With hybrid DFT (HSE06), we obtain for trigonal RuRh7Pt4 (P-3m1) a bulk modulus of 289 GPa.
With SevenNet-0+D3(BJ) (machine-learned potential), we obtain for rhombohedral Ga2Al2NP3 (R3m) a bulk modulus of 93 GPa.
Calculations on LaPdRh3Hg (R3m) with MACE-MPA-0 (machine-learned potential) yield a bulk modulus of 119 GPa.
With DFT (PBEsol), we obtain for Ru2Co2NiSi10 (C2/m) a bulk modulus of 187 GPa.